r2SCAN ΔSCF on r2SCAN+rVV10 geometries run on OH-terminated α-cristobalite SiO2(101) bearing 4.9 single Si–OH groups per square nanometer, C atom (in C8H13HfO; bonded to 3 H and C) of the adsorbed product of the step O-H* + Hf(MeCp)2Me(OMe) → O-Hf(MeCp)Me(OMe)* + MeCpH, coverage 0.61 per nm² (remark: not checked against measurements; the product may have lower forms) finished: core-level C 1s binding-energy shift (relative to C bonded to 3 H and C in gaseous Hf(MeCp)2Me(OMe)) = 0.40 eV, initial-state part of the C 1s shift (relative to C bonded to 3 H and C in gaseous Hf(MeCp)2Me(OMe)) = 0.80 eV, final-state (screening) part of the C 1s shift (relative to C bonded to 3 H and C in gaseous Hf(MeCp)2Me(OMe)) = -0.40 eV